Calculated properties

r²SCAN predicts that tetragonal Tl3Pb4 [I4/mmm] has a mean atoms-in-molecules (AIM) basin volume for Tl of 30.7 Å^3 and a mean atoms-in-molecules (AIM) basin volume for Pb of 31.1 Å^3. r²SCAN gives Bi2S6O21 [P-1] a shear modulus μ of 17.7 GPa, a Young's modulus of elasticity of 44.8 GPa, a Poisson's ratio (μ) of 0.27, a mass per unit volume of 4.01 g/cc, a bulk modulus of 28.7 GPa and a Ranganathan–Ostoja-Starzewski anisotropy index of 1.5. r²SCAN gives cubic Ti3Ga2O [P4_132] a bulk elastic modulus of 164 GPa. r²SCAN+U gives triclinic K2Fe(SeO4)2·2H2O [P-1] a ΔH_f of -1.32 eV atom⁻¹. r²SCAN predicts that monoclinic Eu2(CO3)3 [C2] has a saturation magnetisation μ_0M_s of 0.70 T. r²SCAN predicts that rhombohedral Y3Pd8Au [R3m] has an ε_2^inter(3 eV) of 12 and an ε_2^inter(5 eV) of 7.3. r²SCAN+rVV10 predicts that Ca3DySb3 [Cc] has a 5d-projected electron count per Dy site in the occupied bands of 2.0, a 5s-projected electron count per Sb site in the occupied bands of 1.7, an occupied Sb 5s band centre relative to the VBM of -8.93 eV, a 5p-projected electron count per Sb site in the occupied bands of 4.6 and an occupied Sb 5p band centre relative to the VBM of -2.05 eV. r²SCAN+rVV10 predicts that monoclinic Cs3GeS3 [C2/m] has a conduction-band effective mass of 0.76 m_e. r²SCAN+rVV10 gives tetragonal CsTlI2 [P4/mmm] a conduction-band effective mass of 0.44 m_e. r²SCAN predicts that Pd6CuZn5 [Cmmm] has a mean atoms-in-molecules (AIM) basin volume for Pd of 16.4 Å^3, a mean atoms-in-molecules (AIM) basin volume for Cu of 11.4 Å^3 and a mean atoms-in-molecules (AIM) basin volume for Zn of 11.1 Å^3. r²SCAN predicts that orthorhombic FePd3Cu2 [Cmmm] has a Fe atomic magnetic moment μ(Fe) of 3.47 Bohr magnetons. r²SCAN gives LuNbO4 [C2/m] an elastic constant C46 of 3.8 GPa. r²SCAN+rVV10 predicts that orthorhombic Mg3MnSe4 [Pmn2_1] has a calculated smallest direct gap of 2.86 eV. r²SCAN gives triclinic Ca2Ag5F12 [P-1] an effective density of states for holes at T = 300 K of 3.3e+20 cm^-3, a splitting between the top valence band and the next same-spin band of 0.01 eV and an energy distance to the opposite-spin VBM of 0.17 eV. r²SCAN predicts that YScGa6 [P-6m2] has a resistivity–mean free path product along the worst axis of 27.6 ×10⁻¹⁶ Ω m². r²SCAN gives La3CoAl3Ge2 [P-62m] an absolute value of eQV_zz/h at the cobalt nucleus of 55.1 MHz, a highest NQR transition frequency for Co of 11.8 MHz, a principal component of the electric field gradient at the aluminum site of -2.30 ×10²¹ V/m², an EFG asymmetry parameter η at the Al site of 0.10, an absolute value of eQV_zz/h at the aluminum nucleus of 8.15 MHz and a highest NQR transition frequency for Al of 2.44 MHz. r²SCAN+rVV10 predicts that Sb-121 Mossbauer data on orthorhombic KSb [P2_12_12_1] has an average isomer shift relative to InSb of -0.45 mm/s. r²SCAN gives monoclinic Rb2Pt(H2O2)(CN)4 [C2/c] a B/G ratio of 2.15, a speed of longitudinal sound waves of 2.78 km s⁻¹, a transverse acoustic velocity of 1.49 km s⁻¹, an average speed of sound of 1.66 km s⁻¹, a Debye temperature of 193 K and a κ_min of 0.49 W/(m·K). r²SCAN predicts that orthorhombic Y2RuAuAl4 [Amm2] has an elastic constant C11 of 147 GPa, an elastic constant C12 of 88.6 GPa, an elastic constant C13 of 46.9 GPa, an elastic constant C22 of 175 GPa, an elastic constant C23 of 71.7 GPa and an elastic constant C33 of 135 GPa. r²SCAN+rVV10 shifted to the HSE06 gap gives triclinic C6H12O12·2H2O [P-1] a long-wavelength index of refraction of 1.58, a high-frequency dielectric constant of 2.50, a real part of the complex refractive index at 589 nm of 1.59, a birefringence in the long-wavelength limit of 0.036, a birefringence at 589 nm of 0.037 and an Abbe number of 91. r²SCAN+U+rVV10 gives monoclinic Cs6ZnFeO5 [Cm] an average spin moment per Fe atom including induced moments of 4 Bohr magnetons. r²SCAN+rVV10 predicts that orthorhombic Tl2AsF5 [Cmcm] has a m_e* (DOS) of 0.73 m_e, a conduction-band effective DOS at 300 K of 1.6e+19 cm^-3, a splitting between the lowest and second-lowest conduction bands of 0.20 eV, a hole effective mass m_h* of 2.5 m_e, a DOS effective mass m*_DOS (holes) of 2.7 m_e and an effective density of states for holes at T = 300 K of 1.1e+20 cm^-3. r²SCAN gives monoclinic lanthanum calcium oxyborate (Ca4LaO(BO3)3) [Cm] a conduction-band effective mass of 1.00 m_e. r²SCAN+rVV10 predicts that Au2Cl3 [Fdd2] has an energy above the convex hull of 85 meV atom⁻¹, an E_coh of 2.61 eV atom⁻¹, a mass per unit volume of 6.93 g/cc and a spin-orbit-corrected formation energy per atom of -0.288 eV atom⁻¹. r²SCAN predicts that orthorhombic La4Pd3Sn [Pmm2] has a resistivity–mean free path product along the worst axis of 62.2 ×10⁻¹⁶ Ω m². r²SCAN predicts that orthorhombic PdZn3 [Pmmn] has a density of states at the Fermi energy of 0.24 per eV per atom. r²SCAN gives monoclinic AgPdP2O7 [C2] an average partial charge on silver by Bader partitioning of 1.02 e, an average partial charge on palladium by Bader partitioning of 1.34 e, an average partial charge on phosphorus by Bader partitioning of 3.87 e and an average partial charge on oxygen by Bader partitioning of -1.44 e. r²SCAN gives Hf5S8 [C2/m] a resistivity–mean free path product along the worst axis of 108 ×10⁻¹⁶ Ω m². r²SCAN predicts that monoclinic Sr2ScSbO6 has a 3d-projected electron count per Sc site in the occupied bands of 1.3, an occupied Sc 3d band centre relative to the VBM of -2.45 eV, a 5s-projected electron count per Sb site in the occupied bands of 0.7, an occupied Sb 5s band centre relative to the VBM of -7.37 eV, a 5p-projected electron count per Sb site in the occupied bands of 1.1 and an occupied Sb 5p band centre relative to the VBM of -4.19 eV. HSE06 predicts that orthorhombic K2AgCuCl4 [Imma] has a calculated smallest direct gap of 3.84 eV and a calculated band gap with SOC of 3.81 eV. r²SCAN+U predicts that tetragonal MgMn(SeO4)2 [I-4m2] has a conduction-band effective mass of 0.45 m_e. r²SCAN+rVV10 shifted to the HSE06 gap predicts that C10H12N6O2 [P21/c] has a long-wavelength index of refraction of 1.77, a high-frequency dielectric constant of 3.15, a real part of the complex refractive index at 589 nm of 1.82, a birefringence in the long-wavelength limit of 0.354, a birefringence at 589 nm of 0.396 and an Abbe number of 24.